Computed values

substitutional Cl at the O site in a-InGaZnO with In:Ga:Zn = 1:4:1 by HSE06 (remark: a learned potential made the glass; not checked against measurements; the sites that gave a value needn't be typical; some of the neutral vacancies are shallow in r2SCAN, and may ionise in a larger cell) -> standard deviation over sites of the Fermi level, counted upwards from the conduction band minimum, at which the ion takes two electrons and parts into a neutral O vacancy and a distant ion (charge +1) 0.24 eV
amorphous phase of In-Ga-Zn-O with 2:1:2 cation stoichiometry, Zn atom (bonded to 3 O and 1 H; to 4 O without the defect; 1.75 Å from the defect) at an O vacancy holding one H (charge +1; as H on metal; the missing O was bonded to 1 In and 3 Zn; nearest metals Zn at 1.9 Å, Zn at 2.3 Å, Zn at 2.5 Å, In at 2.8 Å and Zn at 3.8 Å) by HSE06 on r²SCAN geometries (remark: such values missed their lab check; a learned potential made the glass; the sign means little, as η is near 1) -> ⁶⁷Zn quadrupolar coupling constant C_Q 16.7 MHz
Zn on Ta's site in amorphous Ta4N, mean over sites by RPBE on r²SCAN geometries (remark: not checked against measurements; a learned potential made the glass; sites were chosen for an easy hop of the host's atom) -> energy gained on bringing a Ta vacancy from far away to a neighbouring site 0.03 eV, energy barrier for hopping into an adjacent Ta vacancy 0.38 eV, vacancy-hop activation energy relative to Ta self-diffusion (migration barrier difference minus binding energy) -0.46 eV
YF₃ (010) surface, ligand transfer F* + Sn(acac)2 → acac* + SnF(acac), which hands acac to a top Y atom (originally bonded to 8 F), 1.66 nm² surface cell by ωB97M-V//r²SCAN+rVV10 (remark: not checked against measurements) -> energy of the most strongly bound state found relative to the separated reactants -1.82 eV, E(separated products) − E(most strongly bound state found) 1.55 eV
Hf(NMe2)4 adsorbed on bare WC(0001), ending in W, coverage 1.14 per nm², reacted: split into HfC8H23N4 (on W) and H (on W), 1 C-H bond opened by vdW-DF2 (remark: the same calculation in r2SCAN+rVV10 missed its lab check; other products may be lower) -> adsorption energy of the reacted state relative to the gas-phase molecule (negative if exothermic) -2.79 eV
SiO₂ in a low-density amorphous state, reaction Si-O + H2 → Si-H + H-O of one molecule with one Si-O bond, for one representative 1.61 Å Si–O bond, attacked Si coordinated by 4 O, leaving O by 2 Si, Si–O–Si angle 125° by r²SCAN+rVV10 (remark: the glass is a bond-switching model) -> computed Γ-point band gap of the cell before the molecule is introduced 6.31 eV, computed HOMO–LUMO gap of the reactant-complex cell at Γ 6.37 eV, computed supercell band gap at Γ in the product state 6.25 eV
cubic gallium arsenide, pair made of a Ga-on-As antisite and O substituting for As (Ga_As–O_As), charge 0, spin 1/2, about C1 symmetry, nucleus: As with 4 Ga at 2.44 to 2.60 Å, 3.8 Å from the atom with the most spin by r²SCAN on HSE06 geometries (remark: the isotropic part lacks core polarization; in a test radical the isotropic part was over 25% off the all-electron value) -> isotropic part of the ⁷⁵As hyperfine interaction 48.3 MHz, axial hyperfine interaction parameter b for ⁷⁵As (where A∥ = a + 2b) 9.16 MHz
amorphous In-Zn mixed oxide with a molar In-to-Zn ratio of 1:1, Zn atom (bonded to 4 O at 1.89 to 2.05 Å), no defects, quench #5 by HSE06 on r²SCAN geometries (remark: such values missed their lab check; a learned potential made the glass; the sign means little, as η is near 1) -> ⁶⁷Zn quadrupolar coupling constant C_Q -21.4 MHz
monoclinic Al₇BN₈ (Cm, No. 8), Re substituting for B (Re_B), ordered phase of the alloy by r²SCAN with HSE06 band edges (remark: such peaks were too low in GaN) -> emission peak energy for radiative electron capture in charge state +2 2.11 eV
beta-gallium oxide (C2/m, No. 12), pair made of Mg substituting for Ga and S substituting for O (Mg_Ga–S_O), q = +3, 6-coordinate Ga and 3-coordinate O sites, point group C1 by HSE06 at r²SCAN's lattice -> average distance between the defect S atom and 2 neighboring O atoms 1.587 Å
diamond cubic Si (Fd-3m), As on Si's site next to Se on Si's site, charge 0, spin 1/2, about C3v symmetry, nucleus: Si with 4 Si at 2.36 Å, 5.81 Å from the atom with the most spin, mean of 6 alike by DD-PBE0 on HSE06 geometries (remark: probably depends on the cell's size) -> Voronoi spin population of the atom 0.008 electrons
(V_O + H) near the interface of polar-oriented GaN with overlying SiO₂, 1.4 Å inside the a-SiO₂ layer, measured from interface 2 with the N-face (000-1) of GaN by r2SCAN (remark: one site in one model; includes a wider rearrangement of the stack; the passivant doesn't stay bonded at the defect; a nearby site is lower; a lower state of another sort isn't counted; not checked against measurements) -> Eb (>0 bound) vs. interstitial H at 3.9 Å in a-SiO₂, EF = E_VBM(GaN) -1.48 eV, E_bind(H) referenced to H interstitial 3.9 Å deep in a-SiO₂, EF = (EV + EC)/2 of GaN, positive for binding -1.48 eV
rhombohedral barium titanate, Ta in an interstitial position (Taᵢ) by DD-RSH-CAM (remark: a lower state may be missing; spin-orbit coupling matters here, and is left out; less sure for a partly filled d or f shell; an unsure finite-size correction; the guest may have taken a host atom's site; this method missed its lab check) -> charge-state transition level (+5/+4) referenced to the VBM 2.01 eV, charge-state transition level (+5/+4) under the CBM 3.18 eV
cubic gallium aluminum phosphide GaAl₃P₄ (P-43m, No. 215), Si in an interstitial position (Siᵢ), ordered phase of the alloy by r²SCAN with HSE06 band edges (remark: a lower state may be missing) -> charge-state transition level (+2/0) referenced to the VBM 1.26 eV, charge-state transition level (+2/0) under the CBM 1.04 eV
monoclinic HfO₂(001) surface after amination, with 3.8 bridging NH₂ per nm² and 3.8 bridging OH per nm², band of the rock of CH3 bonded to Si (the highest in wavenumber of 3 such; 3 modes per cell) at the reacting site after the step N-H* + SiMe3(NMe2) → N-SiMe3* + HNMe2, cell area 1.1 nm² by PBEsol (remark: such values missed their lab check in r2SCAN+rVV10; the product may have lower forms) -> intensity-weighted mean harmonic frequency 847 cm-1
aqueous-phase hydrolysis of the Ga-P linkage by H₃O⁺ in the Ga(OH)₂(H₂O)-PH₂ cluster representing GaP, 1 additional explicit water molecule(s), etchant 1 mol/L, hydrolysis pathway by DLPNO-CCSD(T)/CBS//B3LYP-D4 plus ωB97M-V/SMD solvation (remark: this method missed its lab check; includes the metal's uptake of water; the metal may hold too few waters; with so few waters the separated reactants lie too high, so the etchant seems too reactive) -> G(product complex) − G(separated reactants) at 25 °C -17.5 kJ mol⁻¹